Computed values

Formula	Space group	Case	Functional	Remark	Surface energy per unit area [J m-2]
Al<sub>5</sub>NP<sub>3</sub>As	No. 44	(010) surface, 3.8 Å thick	HSE06	doubtful: it includes the strain energy of another functional's geometry	0.74
BaZnO<sub>2</sub>	No. 33	(100) surface, 12.6 Å thick	PET-OMAD-S (machine-learned potential)	-	0.53